Simulation summary

HSE06 hybrid DFT run on 4H-SiC, pair made of a substitutional phosphorus impurity at the silicon site and a vacant silicon site (PSi–VSi), at the global minimum of its migration energy profile (remark: a rival form or path lies close; not checked against measurements) finished: relaxation volume (charge state -2, electron reservoir at the VBM) = 1.3 Å3, Ω_rel for q = -2 with E_F at the conduction-band minimum = 0.6 Å3